DFT results

Within DFT-PBEsol, CePd2In8 in C2/m is found to have an average distance from In to its 7 nearest neighbors of 2.979 Å.